At the DFT-r2SCAN level, SrPd2SnBi (P4/nmm) shows an ε$_{2}$^inter(3 eV) of 6.1 and an ε$_{2}$^inter(5 eV) of 6.7.
At the DFT-r2SCAN level, FeCm$_{4}$OS$_{6}$ (P6$_{3}$mc, hexagonal) shows an electron mass parallel to the c-axis of 1.6 m_e.
According to DFT-r2SCAN, Ag4O2N2S (Pna21) has an average electron effective mass of 0.57 m_e.
At the r2SCAN+rVV10 level, Cs$_{2}$LiLuBi$_{2}$ (Ibam, orthorhombic) shows a calculated min. direct gap (incl. SOC) of 1.23 eV.
According to r2SCAN+rVV10, NiIn$_{2}$Te$_{4}$ (P1, triclinic) has an elastic stiffness constant C$_{45}$ of 0.7 GPa, an elastic stiffness constant C$_{46}$ of -1.6 GPa and an elastic stiffness constant C$_{56}$ of 5.1 GPa.
According to r2SCAN+U shifted to the HSE06 gap, Ca$_{3}$Fe$_{2}$TiO$_{8}$ (P2$_{1}$, monoclinic) has a direct absorption onset at α = 1 μm⁻¹ of 3.58 eV, a calculated onset–gap separation (E$_{onset}$ − E$_{gap}$) of 0.05 eV, a direct absorption onset at α = 10 μm⁻¹ of 4.19 eV, a direct-transition absorption coefficient α(589 nm) of 0.00 per μm and a η$_{max}$ of an ideal 0.5 μm thick solar cell (direct transitions only) of 0.9 %.
At the DFT-r2SCAN level, Sr$_{4}$CuAu$_{3}$ (Pmm2, orthorhombic) shows a bulk resistivity times mean free path along the axis where the product is largest of 30.6 ×10⁻¹⁶ Ω m².
According to r2SCAN+rVV10, Rb$_{3}$NbS$_{4}$ (Pnma, orthorhombic) has a dE_g/dP of -11.9 meV/GPa, a calculated ∂E$_{g}$/∂(ln V) of 0.24 eV, a calculated volume deformation potential of the minimum direct band gap of 0.24 eV and a bulk modulus of 19.8 GPa.
According to r2SCAN+rVV10, Y$_{4}$Te$_{2}$SeS (P2/m, monoclinic) has an ε$_{2}$^inter(3 eV) of 4.0 and an ε$_{2}$^inter(5 eV) of 7.5.
According to DFT-r2SCAN, Mg$_{6}$InSn$_{2}$ (Immm, orthorhombic) has a hyperbolic window width of 0.00 eV and an interband ε$_{2}$ averaged over 800–2500 nm of 33.
According to DFT-r2SCAN, Sr$_{3}$In$_{4}$Pb (Cmcm, orthorhombic) has a formation enthalpy of -0.63 eV per atom.
According to DFT-r2SCAN, Li$_{4}$CeNp$_{3}$S$_{8}$ (R$\bar{3}$m, rhombohedral) has a separation of the two highest valence bands in the VBM spin channel of 0.00 eV and an E$_{VBM}$ − E$_{VBM}$(opposite spin) of 0.05 eV.